First-principles data

HSE06 on r2SCAN geometries predicts that an O atom (bonded to 3 In and 1 Zn; 3.48 Å from the defect) at an O vacancy holding two H (charge 0; as two H on metals; the missing O was bonded to 2 In and 2 Zn; nearest metals In at 2.2 Å, In at 2.2 Å, Zn at 2.6 Å, Zn at 3.1 Å and In at 3.7 Å) in amorphous indium gallium zinc oxide with an atomic ratio of In:Ga:Zn = 2:1:2 (remark: such values missed their lab check; a learned potential made the glass) has an oxygen-17 quadrupolar coupling C_Q of -2.89 MHz.

DD-r2SCAN gives a pair made of an interstitial copper atom and substitutional boron in elemental silicon (Si) (in its lowest form at each charge) a lowest eigenvalue of the elastic dipole tensor in charge state 0 (positive for lattice expansion) of -7.4 eV, a second-largest principal component of the elastic dipole tensor for charge state 0 (positive if the defect expands the lattice) of -6.2 eV and a largest principal value of the elastic dipole tensor in charge state 0 (positive for lattice expansion) of -6.2 eV.

r2SCAN+rVV10 predicts that polar orthorhombic HfO$_2$ (space group 29) with cation-site Mn at 6.25% and compensating O vacancies on 3.12% of the O sublattice (stress-free, one quasi-random Hf30Mn2O62 cell) has a ⟨ε^S⟩, static relative permittivity of 20.6, a static k value along the long a-axis at fixed strain of 18.5, a static dielectric constant along b at fixed strain of 21.4 and a polar-axis (c) static dielectric constant, strain-clamped of 22.0.

r2SCAN gives an O vacancy in a stack of amorphous Al2O3 between Pt(111) electrodes (5.6 Å from the electrode's outer plane at interface 1, in the amorphous Al2O3, at a site bonded to 4 Al, 9.9×10¹³ per cm²) (remark: one site in one model; the defect moves or rebonds away from this site; only metastable here; includes a wider rearrangement of the stack; a lone defect's would differ; not checked against measurements) a formation energy at the metal gate Fermi level, chemical potential from O$_2$ molecules of 2.34 eV, a ΔE$_{scav}$ for O from this site to an interstitial position in the bulk-like part of the electrode (< 0 favourable) of 3.22 eV and a segregation energy of this site's O to the nearer interface (negative = segregation favored) of 1.35 eV.

CCSD(T)//ωB97X-D3(BJ) gives gaseous SeMeBr (name: bromo(methyl)selenium) (remark: not checked against measurements) a vertical IE of 8.74 eV, an IP_ad of 8.69 eV, a vertical electron affinity EA_v of 0.29 eV, an adiabatic electron affinity E$_{ea}$ of 1.55 eV and an anion vertical detachment energy of 2.61 eV.

LDA predicts that wurtzite AlN with In on 33.3% of the cation sites ((0001) film at -2% biaxial strain, one quasi-random Al32In16N48 cell, uniform polarization reversal through the layered hexagonal structure) (remark: the same calculation in r2SCAN+rVV10 missed its lab check; real films switch at far lower fields) has an intrinsic coercive field from the maximum slope of the switching path, forward of 53.9 MV/cm and a homogeneous-switching coercive field from the path's steepest slope, backward of 55.0 MV/cm.

r2SCAN gives an O atom (bonded to 2 In and 1 Zn; to 2 In and 2 Zn without the defect; 3.76 Å from the defect) at interstitial H (charge -1; as a hydroxyl; nearest metals Zn at 2.4 Å, Zn at 2.4 Å, Ga at 2.7 Å, In at 3.0 Å and Zn at 3.4 Å) in low-density amorphous InGaZnO$_4$ (5.24 g/cm³) (remark: such values missed their lab check; a learned potential made the glass; metals trap two of the electrons, and in HSE06 such forms are almost never as stable as charge +1; includes a lasting rearrangement of the glass) an oxygen-17 quadrupolar coupling C_Q of 5.29 MHz and a η (EFG) of 0.47.

PBE0-D3(BJ) predicts that the gas-phase reaction TaI5 → TaI4 + I has a Ta-I bond length to the leaving ligand in the reactant of 2.693 Å, a summed Wiberg-Mayer bond order to the departing ligand of 1.03, a relaxed force constant of the bond that breaks of 134 N/m, a Q$_{Bader}$(L), L = leaving ligand, reactant geometry of -0.42 e and an electronic dissociation energy to unrelaxed fragments of 290 kJ mol⁻¹.

r2SCAN gives substitutional cobalt in bcc tantalum metal (remark: the same calculation in PBEsol missed its lab check) a relaxation volume ΔV$_{rel}$ of -7.1 Å³, a biaxial strain coefficient of the formation energy, (110) plane, tensile strain positive of 86 meV/% and a strain coefficient of the formation energy for uniaxial stress along [100], tension positive of 22 meV/%.

B2GP-PLYP-D3(BJ)//ωB97X-D3(BJ) predicts that the gas-phase dissociation Bi(OtBu) → Bi + OtBu (remark: not checked against measurements) has a bond dissociation energy D_0 of 2.40 eV.

r2SCAN gives the (111)[1-10] symmetric tilt grain boundary in θ-CuAl2 (remark: a lower structure may exist) a largest cavity radius, center to nearest nucleus of 2.11 Å.

B2GP-PLYP-D3(BJ)//ωB97X-D3(BJ) gives the gas-phase dissociative ionization e⁻ + SiF4(NMe3) → SiF3(NMe3)⁺ + F + 2 e⁻ (remark: not checked against measurements) a thermochemical threshold at 0 K of 11.53 eV.

PBEsol gives Σ3 [1$\bar{1}$0] asymmetric tilt grain boundary with (44$\bar{5}$)/($\bar{2}$$\bar{2}$7) boundary planes in fcc Rh (remark: the same calculation in r2SCAN missed its lab check) an E$_{GB}$ of 1.384 J m-2.

r2SCAN-D4//ωB97X-D3(BJ) gives the gas-phase EI fragmentation AlHCl + e⁻ → [AlH]⁺ + Cl + 2e⁻ (remark: not checked against measurements) a thermochemical threshold at 0 K of 12.00 eV.

HSE06 predicts that a pair made of a nitrogen vacancy defect and a germanium-for-silicon substitution in β-trisilicon tetranitride [#176] (on the N site with 3 Si neighbours at a mean 1.74 Å, net spin 0 μB at charge -1 and 1 μB at charge -2, in a metastable form at charge -1) (remark: from an extrapolated curve; such barriers missed their lab check, and real ones can be far lower) has an electron capture barrier E$_b$ (classical, CCD, initial charge state q = -1) of 0.01 eV.

B2GP-PLYP-D3(BJ)//ωB97X-D3(BJ) predicts that the gas-phase electron-impact dissociative ionization CH$_3$Br + e⁻ → Br⁺ + CH$_3$ + 2e⁻ (remark: this method's mean absolute error is over its lab check's limit) has a thermochemical threshold at 0 K of 14.52 eV.